First-principles data

Calculations on AgCu5 in P4/mmm (at 5 GPa) with HISS yield a calculated band gap E_g of 0.0 eV.